Calculations on the (110) surface of TiVC2 (P4/mmm) (12.6 Å film) with DFT-PBEsol yield an average DOS within approximately ±0.2 eV of the Fermi level of 0.353 states/eV per atom. With DFT (LDA), we obtain for the (010) surface of C54 TiGe₂ (No. 70) (8.5 Å slab) an average DOS within approximately ±0.2 eV of the Fermi level of 0.545 states/eV per atom. As measured, VPt3 (phase not stated) has an ordered moment of 1 μB (for V, 1.7 K, atomically ordered). With LDA (VWN), we obtain for VPt3 (Pm-3m) an average DOS within approximately ±0.2 eV of the Fermi level of 1.152 states/eV per atom, a mean Fermi speed of 2.537 10⁵ m/s, a spin polarization P close to the Fermi level of 73.97 % and a maximum local spin moment of 1.294 μB. Calculations on a (110) film of CuAl (about 10 Å thick) with DFT (LDA) yield an average DOS within approximately ±0.2 eV of the Fermi level of 0.327 states/eV per atom. With LDA (VWN), we obtain for the (111) surface of cubic Au (No. 225) (14.2 Å slab) an average DOS within approximately ±0.2 eV of the Fermi level of 0.299 states/eV per atom. With LDA (VWN), we obtain for the (110) surface of tetragonal NiFe₂Ru (No. 123) (4.2 Å slab) an average DOS within approximately ±0.2 eV of the Fermi level of 1.843 states/eV per atom, a spin polarization P close to the Fermi level of -7.03 % and a maximum local spin moment of 2.806 μB. Calculations on the (001) surface of NaCl-type HfC (9.2 Å slab) with DFT-PBEsol yield an average DOS within approximately ±0.2 eV of the Fermi level of 0.158 states/eV per atom. Calculations on a 2D sheet of 4Ha-NbSe₂ (2-layer-thick film) with LDA+SOC yield an average DOS within approximately ±0.2 eV of the Fermi level of 0.903 states/eV per atom. Calculations on the (10-10) surface of Mo3CrN4 (P-3m1) (9.8 Å film) with DFT-r2SCAN (remark: doubtful) yield an average DOS within approximately ±0.2 eV of the Fermi level of 0.553 states/eV per atom. Calculations on hcp Ru with DFT-PBEsol yield an average DOS within approximately ±0.2 eV of the Fermi level of 0.808 states/eV per atom and a mean Fermi speed of 6.691 10⁵ m/s. Calculations on the (110) surface of B2 AlNi (10.1 Å slab) with DFT-PBE yield an average DOS within approximately ±0.2 eV of the Fermi level of 0.501 states/eV per atom. Calculations on Nb3Se2S4 (P1) with PBE+D3(BJ) yield an average DOS within approximately ±0.2 eV of the Fermi level of 0.856 states/eV per atom. With DFT-PBEsol, we obtain for the (0001) surface of corundum V₂O₃ (No. 167) (9.5 Å slab) an average DOS within approximately ±0.2 eV of the Fermi level of 0.627 states/eV per atom and a spin polarization P close to the Fermi level of 21.48 %. Calculations on hexagonal close-packed Ir with vdW-DF-C09 yield an average DOS within approximately ±0.2 eV of the Fermi level of 1.167 states/eV per atom. With DFT-PBE, we obtain for the (001) surface of CrGeTe2 (Pnnm) (6.1 Å film) an average DOS within approximately ±0.2 eV of the Fermi level of 0.473 states/eV per atom, a spin polarization P close to the Fermi level of 72.38 % and a maximum local spin moment of 3.486 μB. With DFT-r2SCAN, we obtain for the (112̄0) surface of hexagonal Al₆ThLu (No. 187) (6.3 Å slab) an average DOS within approximately ±0.2 eV of the Fermi level of 0.722 states/eV per atom.